* a regular As-As bond near the interface of Al2O3 on As-terminated In0.5Ga0.5As(001), 1.2 Å into the In0.5Ga0.5As from interface 1, the upper As-terminated (001) face of In0.5Ga0.5As against Al2O3: TASK (remark: one site in one model; shallow levels aren't counted) stable charge state for E$_{F}$ from E$_{V}$ to E$_{C}$ in In$_{0.5}$Ga$_{0.5}$As 0.00 e